Q: What does r2SCAN+rVV10 give for an isolated sheet of SiTe₂ (space group P2₁/c) (N = 2 layers)?
A: The computed bandgap energy is 1.35 eV.